| Formula | Space group | System | Functional | Remark | ΔV/V0 [%] |
|---|---|---|---|---|---|
| HfSiC2 | No. 186 | at 5 GPa | DFT-r2SCAN | - | -2.669 |
| Ga2AlP2As | No. 119 | at 3 GPa | DFT-r2SCAN | - | -3.249 |
| TlScF6 | No. 148 | at 20 GPa | DFT-HSE06 | - | -34.04 |
| 2H-YCuO2 | No. 194 | at 10 GPa | DFT-r2SCAN | - | -6.770 |
| Mg3BN3 | No. 123 | at 10 GPa | DFT-r2SCAN | - | -6.635 |
| Cd3HgTe4 | No. 160 | at 1 GPa | DFT-HSE06 | - | -2.346 |
| AlBN2 | No. 160 | at 1.5 GPa | DFT-r2SCAN | - | -0.573 |
| GeSiC | No. 156 | at 1.5 GPa | DFT-r2SCAN | - | -1.164 |
| In2GaAlP4 | No. 156 | at 2 GPa | DFT-HSE06 | - | -2.427 |
| CuAu-ordered GaAlN2 | P-4m2 | at 7.5 GPa | DFT-r2SCAN | - | -3.383 |
| Zn2SeTe | P3m1 | at 0.5 GPa | DFT-HSE06 | - | -0.916 |
| TiRhAg2 | No. 139 | at 4.5 GPa | DFT-r2SCAN | - | -2.621 |
| Cs2Li4Br5Cl | No. 121 | at 0.5 GPa | DFT-HSE06 | - | -2.578 |
| ScInAl2N4 | No. 115 | at 15 GPa | DFT-r2SCAN | - | -7.176 |
| SrAg2PbCl6 | No. 148 | at 4.5 GPa | DFT-r2SCAN | - | -14.56 |
| Zr2VFe3 | No. 166 | at 8 GPa | DFT-r2SCAN | doubtful | -5.768 |